Simulation summary

- W₈NbTa₂ (space group C2/m), pressure: 3 GPa: DFT (r2SCAN) volume 16 Å³ per atom